Computed values

Cr3Ir (Pm-3n, no. 223) by r2SCAN -> N(EF) with SOC 0.92 per eV per atom, cohesive energy with SOC 4.26 eV atom⁻¹